First-principles data

one Pb atom on free-standing monolayer 1H-MoS₂ with O substituting both S atoms of one column, transition-state structure for through-plane migration across the sheet
functional: r²SCAN+rVV10
perpendicular distance from the mid-plane of the sheet: 0.00 angstrom
net atomic charge of Pb from Bader analysis: 0.99 e
Hirshfeld spin moment of Pb: 0.00 Bohr magnetons
total magnetic moment: 0.0 Bohr magnetons
minimum Pb–O distance: 2.10 angstrom
minimum Pb–Mo distance: 2.46 angstrom

one nitrogen atom on free-standing monolayer hexagonal BN with a four-atom pore made by removing one B and its three neighbours, saddle-point configuration for penetration
functional: r²SCAN+rVV10
remark: bonds of the sheet break open; changing places with one of the sheet's atoms may be far easier
perpendicular distance to the sheet mid-plane: 0.00 angstrom
net atomic charge of N from Bader analysis: -1.61 e
PAW-sphere magnetic moment of N: 0.65 Bohr magnetons
distance from the guest N to the nearest B atom in the sheet: 1.39 angstrom
greatest distance by which a membrane atom is displaced: 0.28 angstrom
sheet deformation energy: 1.09 eV